hybrid DFT (HSE06) gives V_O near the amorphous-Al₂O₃/ZnO(112̄0) interface (layer: amorphous Al₂O₃, distance from interface 1: 1.7 Å, bonded atoms: 3 Al) (remark: one site in one model; shallow levels aren't counted; a nearby site is lower; a lower state of another sort isn't counted; a lower structure may be missing) a stable charge across the gap of ZnO of 2 e.